Simulation summary

Crystal  Case  Functional  Remark  C 1s core-electron binding energy (CEBE) from the adsorbate-free substrate's vacuum level on a scale anchored to one measured line [eV]
α-cristobalite SiO2(101) surface with 4.9 single silanol groups per nm²  C atom (in a molecule with no bond to the surface; bonded to 2 H and 2 C; one of 2 alike) of intact adsorbed BuNH2, coverage = 0.61/nm2  HSE06 ΔSCF on r²SCAN+rVV10 geometries  its lab check passed, but had no case like this  290.24